Task: estimate the PET-OMat-S (machine-learned potential) result for TiSi3C4 (space group P3m1) (remark: without LO-TO splitting).
Answer: ω_max(Γ) 836 cm⁻¹

Q: What does DFT (PBEsol) give for Ni3Sb (space group Pm-3m, cubic) (remark: without LO-TO splitting)?
A: The ω_max(Γ) is 253 cm⁻¹.

Q: What does r2SCAN meta-GGA give for B1 ZrC (remark: without LO-TO splitting)?
A: The ω_max(Γ) is 404 cm⁻¹.
As measured, it has a zone-centre TO phonon of 13 THz, or 434 cm⁻¹ (zone-centre optical mode, TO and LO not distinguished).

Task: estimate the r2SCAN+rVV10 result for TiS2 (space group P-3m1, trigonal) (remark: without LO-TO splitting).
Answer: ω_max(Γ) 377 cm⁻¹

Q: What does MACE-MPA-0+D3(BJ) (machine-learned potential) give for PtSnS2Se2 (space group P2/m, monoclinic) (remark: without LO-TO splitting)?
A: The ω_max(Γ) is 300 cm⁻¹.

Task: estimate the EAM (force field) result for MoW6Ta (space group P2/m, monoclinic) (remark: without LO-TO splitting).
Answer: ω_max(Γ) 251 cm⁻¹

Q: What does SevenNet-0 (machine-learned potential) give for Al2YScO6 (space group R3, rhombohedral) (remark: without LO-TO splitting)?
A: The ω_max(Γ) is 720 cm⁻¹.

Q: What does DFT (PBE) give for Ta2LiNaO6 (space group R3, rhombohedral) (remark: without LO-TO splitting)?
A: The ω_max(Γ) is 905 cm⁻¹.